formula, symmetry, case, theory, γ_surf [J/m^2]
trigonal Ga₂CO(112̄0) surface, P3m1, 5.0 Å thick film, SevenNet-l3i5 (machine-learned potential), 1.1